| formula | space group | case | method | remark | result |
|---|---|---|---|---|---|
| palmierite-type Ba3V2O8 | - | - | r2SCAN+rVV10, quasi-harmonic to first order | - | mean linear thermal expansion at 300 K by r2SCAN 13.8 10⁻⁶/K; mean linear thermal expansion from 300 to 1000 K by r2SCAN 14.7 10⁻⁶/K; mean Grüneisen parameter at 300 K by r2SCAN 1.62; thermal pressure coefficient at 300 K by r2SCAN 3.33 MPa/K |
| zirconium vanadium selenide ZrV2Se4 | #12 | neutral selenium vacancy, Se-rich | r2SCAN+rVV10 | - | formation energy 4.02 eV |
| cesium silver selenide CsAg3Se2 | #12 | - | r2SCAN+rVV10 | - | formation energy -0.53 eV per atom |
| indium tin oxide In2SnO5 | #63 | ion: O, by: vacancy, directions: 3 | HSE06 (on a learned potential's structures, which DFT didn't relax again where its forces were small, with any size correction from that potential's own relaxations, and in HSE06's lattice) | here with no correction for the supercell's size | migration barrier for O by vacancies in all three directions, by HSE06 1.68 eV |
| Ni7GeC32O32 | #146 | no spin | r2SCAN+rVV10 | - | volume 15.9 Å³ per atom |
| Ti-Nb compound TiNb7 | #139 | (116)-oriented surface | DFT (LDA) | - | surface energy 2.45 J/m² |
| Sc4AsS3 | #139 | (100)-oriented surface | RPBE | on (100), next to Sc | barrier to splitting gaseous H2 in RPBE 1.43 eV; transition-state energy for splitting H2 in RPBE 1.43 eV |
| beta-V2O5 | - | cobalt dopant on a vanadium site | the study of a defect (r2SCAN+rVV10, along one configuration coordinate) | - | width of the defect's emission band at half its height, at 300 K 0.52 eV; defect's Huang-Rhys factor 16.5 |
| hafnium zirconium nitride Hf5ZrN3 | #12 | (10-1)-oriented surface | DFT-r2SCAN | - | work function 3.48 eV |
| barium lanthanum selenide BaLa3Se4 | #194 | (10-16)-oriented surface | r2SCAN+rVV10 | - | surface energy 0.87 J/m² |
| Ta2Se | C2/m | - | DFT-r2SCAN | - | bulk modulus 143 GPa |
| wolframite NiWO4 | - | - | DFT-r2SCAN | - | density 8.00 g/cm³; energy above competing phases -60 meV/atom |
| Ca2ScO3 | Immm | - | r2SCAN+rVV10 | - | formation energy -3.20 eV per atom |
| forsterite (Mg2SiO4) | Pnma | ion: Cu, by: interstitial, directions: 1 | a learned potential (on structures that it relaxed and DFT didn't) | - | migration barrier for interstitial Cu along the easiest path, by a learned potential 0.982 eV |
| yttrium copper selenide YCuSe2 | #14 | - | derived from HSE06, and from the study of doping limits (r2SCAN, against HSE06's band edges) | - | span between the two doping limits 0.85 eV |
| Li2SiO3 | Cmc21 | (100) surface | band alignment in G0W0 (on r2SCAN's bands) | - | ionisation energy by G0W0 8.33 eV; electron affinity by G0W0 -0.70 eV |